{"compound": "AgLi2PSe4", "space_group": "I-42m, No. 121", "method": "vdW-DF3-opt1", "remark": "doubtful", "mean electron effective mass [electron masses]": 0.21}